First-principles data

According to r²SCAN, SnTi3 (space group Pm-3n) has a cell volume per atom of 18.3 Å3/atom.